DFT results

Compound	Symmetry	System	Method	Remark	Result
CaNbO3	R3c	-	DFT (r2SCAN)	-	density of states N(E) averaged over approximately EF ± 0.2 eV 0.332 states/eV per atom
TiNbCAs	P-3m1	(11-20) surface, 4.9 Å film	r2SCAN+D3(BJ)-ATM	-	density of states N(E) averaged over approximately EF ± 0.2 eV 0.502 states/eV per atom
CoCu4Pt5	P4/mmm	-	DFT (PBEsol)	-	density of states N(E) averaged over approximately EF ± 0.2 eV 0.890 states/eV per atom; spin polarisation near the Fermi level -19.30 %; arithmetic mean of the Voigt and Reuss shear moduli 82.91 GPa; modulus of elasticity (Hill average) 222.2 GPa; elastic tensor component C11 380.1 GPa; elastic tensor component C12 140.1 GPa
AlC2Nb4P (11-20) surface	P-6m2	film thickness 6.4 Å	DFT (LDA)	-	density of states N(E) averaged over approximately EF ± 0.2 eV 0.692 states/eV per atom
Al5S8 (001) surface	F-43m	film thickness 14.7 Å	DFT (r2SCAN)	-	density of states N(E) averaged over approximately EF ± 0.2 eV 0.358 states/eV per atom
BaCd2 (110) surface	Imma	film thickness 4.4 Å	DFT (r2SCAN)	doubtful	density of states N(E) averaged over approximately EF ± 0.2 eV 0.448 states/eV per atom
Ni2Si2Y3 (100) surface	Immm	film thickness 10.0 Å	DFT (PBEsol)	-	density of states N(E) averaged over approximately EF ± 0.2 eV 0.858 states/eV per atom
InLa2Pt2 (100) surface	P4/mbm	film thickness 11.8 Å	DFT (r2SCAN)	doubtful	density of states N(E) averaged over approximately EF ± 0.2 eV 0.600 states/eV per atom
Cu2GaNiSc4 (11-20) surface	R-3m	film thickness 6.8 Å	DFT (PBEsol)	-	density of states N(E) averaged over approximately EF ± 0.2 eV 0.878 states/eV per atom
Al2BIr6	-	(111)-cut slab, thickness: approx. 9 Å, indexing: ordered cell, substitution: Ga for outermost Al	MS-PBEl	-	density of states N(E) averaged over approximately EF ± 0.2 eV 0.889 states/eV per atom
americium(III) chloride (AmCl3)	P63/m	(0001) face, film thickness 4.1 Å	DFT (PBEsol)	doubtful	density of states N(E) averaged over approximately EF ± 0.2 eV 1.236 states/eV per atom; spin polarisation near the Fermi level 100 %
CuIr2Sc3 (110) surface	P4/mmm	film thickness 6.7 Å	BEEF-vdW	-	density of states N(E) averaged over approximately EF ± 0.2 eV 0.648 states/eV per atom
Al2GeSnSr3 (100) surface	Imm2	film thickness 6.5 Å	hybrid DFT (HSE06)	-	density of states N(E) averaged over approximately EF ± 0.2 eV 0.476 states/eV per atom
Mo3Nb4Ru2 (10-10) surface	P-3m1	film thickness 7.7 Å	DFT (PBEsol)	doubtful	density of states N(E) averaged over approximately EF ± 0.2 eV 0.924 states/eV per atom
Zn3Zr (0001) surface	P63/mmc	film thickness 6.5 Å	DFT (LDA)	doubtful	density of states N(E) averaged over approximately EF ± 0.2 eV 0.672 states/eV per atom
AuCu2Sn4	-	(0001)-cut slab, thickness: approx. 9 Å, indexing: ordered cell, substitution: Bi for outermost Sn	LDA+SOC	-	density of states N(E) averaged over approximately EF ± 0.2 eV 0.419 states/eV per atom
Ga4LaSc2 (010) surface	Immm	film thickness 8.3 Å	SG4	-	density of states N(E) averaged over approximately EF ± 0.2 eV 0.913 states/eV per atom
Au5Ba (10-10) surface	P6/mmm	film thickness 16.0 Å	hybrid DFT (HSE06)	-	density of states N(E) averaged over approximately EF ± 0.2 eV 0.293 states/eV per atom
V3Cr2Ru	P4/mmm	(101) surface, 11.0 Å film	DFT (r2SCAN)	-	density of states N(E) averaged over approximately EF ± 0.2 eV 0.877 states/eV per atom
Au2Cu (010) surface	Pnma	film thickness 8.0 Å	optPBE-vdW	-	density of states N(E) averaged over approximately EF ± 0.2 eV 0.352 states/eV per atom
CaSc2Pt3	P4/mmm	-	DFT (LDA)	-	density of states N(E) averaged over approximately EF ± 0.2 eV 0.545 states/eV per atom
NiRu5 (10-10) surface	R32	film thickness 6.6 Å	DFT (r2SCAN)	-	density of states N(E) averaged over approximately EF ± 0.2 eV 1.302 states/eV per atom
GaInTe2	P-3m1	-	rVV10	-	density of states N(E) averaged over approximately EF ± 0.2 eV 0.031 states/eV per atom
MoSi2-type AlAu2	-	-	DFT (PBEsol)	-	density of states N(E) averaged over approximately EF ± 0.2 eV 0.238 states/eV per atom; avg. Fermi velocity vF 11.50 10⁵ m/s